[r²SCAN+rVV10] W(110) (clean surface), tetrakis(ethylmethylamido)hafnium adsorbed on a full inhibitor layer of butanethiol (bound by BuSH → C4H9S* + ½ H2; 6.1 per nm²), less one molecule per cell,, 1.48 nm² supercell (remark: not checked against measurements; the reference layer relaxed to a lower form): molecular adsorption energy (negative if bound) = -0.72 eV
[optB88-vdW//r²SCAN+rVV10] clean TiN (100) facet, Mo(CO)6 adsorbed on a full inhibitor layer of 3-hexyne (bound by hexyne → C6H9* + ½ H2; 2.8 per nm²), less one molecule per cell,, 1.78 nm² supercell (remark: not checked against measurements): molecular adsorption energy (negative if bound) = -0.84 eV